First-principles data

When Hf3Zr5C4S2O2 in Pm is calculated with r2SCAN, the mean distance from Zr to its 3 nearest neighbours is 2.292 Å and the mean distance from Hf to its 3 nearest neighbours is 2.264 Å.
When ZrTiB in Cm is calculated with r2SCAN, the mean distance from Zr to its 3 nearest neighbours is 2.497 Å and the mean distance from Ti to its 3 nearest neighbours is 2.401 Å.